DFT results

Q: What does PET-OMAD-S (machine-learned potential) give for Zn2MgO3 (space group Imm2)?
A: The volume is 11.8 Å³ per atom.

Q: What does LDA give for SnCd2SiAs4 (space group I-4)?
A: The volume is 25.0 Å³ per atom.

Q: What does LDA give for HgCs2GeSe4 (space group I-42m) (uniaxial strain ε = -3.6% along [110])?
A: The volume is 29.5 Å³ per atom.

Task: estimate the r²SCAN result for La2OS2 (space group Ibam).
Answer: volume 22.6 Å³ per atom

Task: estimate the SOGGA result for ErMg3 (space group Fm-3m).
Answer: volume 24.2 Å³ per atom

Task: estimate the HSE12s+SOC result for Co2InGe2 (space group P-3m1).
Answer: volume 14.8 Å³ per atom

Q: What does PET-OMat-S (machine-learned potential) give for Ta4N3 (space group I4/mmm) (+2.4% uniaxial strain along [001])?
A: The volume is 12.2 Å³ per atom.

Q: What does AM05 give for FrRbAg2Te2 (space group P-3m1) (at 3 GPa)?
A: The volume is 32.5 Å³ per atom.